Simulation summary

* GeN4SiSn (Cc, no. 9), substitutional Nb impurity at the Sn site, 1 in 4: TPSS net spin magnetisation per cell 0.926 μB, maximum site-projected spin moment 0.533 μB
* ordered Ge0.5Si0.5O2 (I-4, no. 82), substitutional Al impurity at the Ge site, 1 in 5: PBE+D3 net spin magnetisation per cell 1 μB, maximum site-projected spin moment 0.107 μB
* ordered In0.5Al0.5P0.5As0.5 (R3m, no. 160), substitutional Ge impurity at the P site (next to 1 Al and 3 In), 1 in 8: GGA-PBEsol (remark: doubtful: the moment doesn't fit the electron count, so bands are partly filled on this k-mesh) net spin magnetisation per cell 0.542 μB, maximum site-projected spin moment 0.084 μB
* RbBr (P4/mmm), Se substituting for Br, under +1% of biaxial strain in the (001) plane, 6.25% Se: DFT-LDA net spin magnetisation per cell 0.996 μB, maximum site-projected spin moment 0.445 μB
* CsRb3H4 (Pm-3m), neutral Rb vacancy, 32-atom cell: GGA-PBE (remark: doubtful: the moment doesn't fit the electron count, so bands are partly filled on this k-mesh) net spin magnetisation per cell 0.872 μB, maximum site-projected spin moment 0.083 μB
* F12GaRb4V (P-3m1, no. 164), neutral F vacancy (1-fold site), 36-atom cell: GGA-PBEsol (remark: doubtful: the moment doesn't fit the electron count, so bands are partly filled on this k-mesh) net spin magnetisation per cell 0.683 μB, maximum site-projected spin moment 0.594 μB
* willemite-II trisilicon tetranitride, neutral native N interstitial, 28-atom cell: DFT-LDA net spin magnetisation per cell 1 μB, maximum site-projected spin moment 0.424 μB
* NaPt2Se3 (P63mc), Sb substituting for Se (site 2 of 2), 1 in 12: GGA-PBEsol (remark: doubtful) net spin magnetisation per cell 0.324 μB, maximum site-projected spin moment 0.042 μB
* MnAl2O4 spinel (Fd-3m), neutral Mn vacancy, 56-atom cell: PW91 (remark: doubtful: the moment doesn't fit the electron count, so bands are partly filled on this k-mesh) net spin magnetisation per cell 5.163 μB, maximum site-projected spin moment 4.343 μB
* Li6SbAs (R-3m), neutral Sb vacancy, 32-atom cell: GGA-PBEsol (remark: doubtful: the moment doesn't fit the electron count, so bands are partly filled on this k-mesh) net spin magnetisation per cell 0.778 μB, maximum site-projected spin moment 0.015 μB
* Ge3SiO8 (Cmmm), As substituting for O (site 3 of 3), 1 in 16: vdW-DF-cx net spin magnetisation per cell 1 μB, maximum site-projected spin moment 0.539 μB
* Al3InN6Sc2 (P31m, no. 157), substitutional Ge impurity at the N site (next to 3 Al and 1 In), 1 in 18: GGA-PBEsol net spin magnetisation per cell 0.999 μB, maximum site-projected spin moment 0.269 μB
* MgGe2Br6 (P-3m1), Sb substituting for Ge, 1 in 8: DFT-LDA (remark: doubtful: the moment doesn't fit the electron count, so bands are partly filled on this k-mesh) net spin magnetisation per cell 0.563 μB, maximum site-projected spin moment 0.161 μB
* ordered Hf0.5Ti0.5O2 (P21212, no. 18), substitutional Ga impurity at the Ti site, 1 in 4: GGA-PBEsol net spin magnetisation per cell 0.993 μB, maximum site-projected spin moment 0.126 μB
* GeN2OSi (Cm, no. 8), neutral N vacancy (next to 1 Ge and 2 Si), 30-atom cell: GGA-PBE net spin magnetisation per cell 1 μB, maximum site-projected spin moment 0.165 μB
* Ba2O6RuTi (P4/mmm, no. 123), substitutional Nb impurity at the Ti site, 1 in 4: GGA-PBE (remark: doubtful) net spin magnetisation per cell 4.188 μB
* HfN2OSi (P21, no. 4), substitutional In impurity at the Si site, 1 in 6: r²SCAN net spin magnetisation per cell 1 μB, maximum site-projected spin moment 0.495 μB
* FeH4MnO4 (P2/m, no. 10), substitutional Al impurity at the Mn site, 1 in 4: DFT-LDA (remark: not the ground state) net spin magnetisation per cell 30.07 μB, maximum site-projected spin moment 4.513 μB
* ferroelectric sodium nitrite, substitutional C impurity at the N site, 25% C: SCAN net spin magnetisation per cell 1 μB, maximum site-projected spin moment 0.288 μB
* Li2TaNbO6 (R3), Ti substituting for Nb, 1 in 4: GGA-PBEsol (remark: doubtful) net spin magnetisation per cell 0.999 μB, maximum site-projected spin moment 0.101 μB
* manganite (HMnO2), substitutional N impurity at the O site (3-fold site), 1 in 16: r²SCAN+rVV10 net spin magnetisation per cell 1 μB, maximum site-projected spin moment 3.236 μB
* MoO6Sr2Ti (I4/m, no. 87), substitutional Fe impurity at the Ti site, 1 in 4: HSE (remark: doubtful) net spin magnetisation per cell 1.978 μB
* HSeY (P-6m2, no. 187), neutral Y vacancy, 24-atom cell: GGA-PBE (remark: doubtful: the moment doesn't fit the electron count, so bands are partly filled on this k-mesh) net spin magnetisation per cell 0.826 μB, maximum site-projected spin moment 0.053 μB
* ordered ZnSe0.5Te0.5 (P3m1, no. 156), neutral Zn vacancy (next to 1 Se and 3 Te), 36-atom cell: DFT-LDA net spin magnetisation per cell 0.000 μB, maximum site-projected spin moment 0.000 μB
* scheelite-type zirconium orthosilicate, substitutional Ta impurity at the Zr site, 1 in 4: GGA-PBEsol net spin magnetisation per cell 1 μB, maximum site-projected spin moment 0.717 μB
* antiperovskite ClNa3O, substitutional P impurity at the O site, 12.5% P: GGA-PBEsol net spin magnetisation per cell 0.997 μB, maximum site-projected spin moment 0.309 μB
* boron nitride (P-6m2, no. 187), substitutional C impurity at the N site (site 2 of 2), 1 in 18: mBJ net spin magnetisation per cell 1 μB, maximum site-projected spin moment 0.344 μB
* hafnium disulphide, neutral Hf vacancy in a sheet, 36-atom cell: HSE (remark: doubtful) net spin magnetisation per cell 4 μB
* CaB6 (Pm-3m), Hf substituting for Ca, 1 in 8: GGA-PBE (remark: doubtful) net spin magnetisation per cell 0.292 μB, maximum site-projected spin moment 0.077 μB
* cubic BaSnO3 (Pm-3m), Nb substituting for Sn, 1 in 8: GGA-PBEsol (remark: doubtful) net spin magnetisation per cell 0.129 μB, maximum site-projected spin moment 0.014 μB
* ordered Mg0.125Cd0.375Zn0.5O (P3m1, no. 156), substitutional Ni impurity at the Zn site (site 2 of 2), 12.5% Ni: GGA-PBE net spin magnetisation per cell 2.062 μB, maximum site-projected spin moment 1.611 μB
* α-cristobalite germanium oxide, substitutional F impurity at the O site, 1 in 16: GGA-PBE net spin magnetisation per cell 1 μB, maximum site-projected spin moment 0.598 μB